First-principles data

With ωB97M-V//ωB97X-D3(BJ), we obtain for the gas-phase dissociative ionization e⁻ + MoCl3(NEt2) → MoCl2(NEt2) + Cl⁺ + 2 e⁻ (remark: not checked against measurements) a thermochemical threshold at 0 K of 16.35 eV.